Simulation summary

The reaction Mo(CO)6 → Mo(CO)5* + CO at a full inhibitor layer of butyl(dimethylamino)dimethylsilane (bound by SiMe2(nBu)(NMe2) + H* → SiC6H15* + C2H7N; 2.1 per nm²) on amorphous SiO2 with 4.1 OH per 100 Å² of surface (surface cell area 1.45 nm², p = 10 Pa) was studied in transition-state theory on rev-vdW-DF2//r2SCAN+rVV10 (remark: not checked against measurements; one patch of a glass that a learned potential made; the slab has a lower form; with estimated vibrations), where its Arrhenius activation energy E_a with the adsorbed state as initial state, T = 250 °C equals 1.76 eV, its log k (base 10, k in s⁻¹) for the surface reaction from the adsorbed state at 250 °C equals -4.9, its decadic logarithm of the reverse reaction rate constant, k in s⁻¹, at 250 °C equals 8.5 and its log10 of the reaction probability at 250 °C equals -18.7.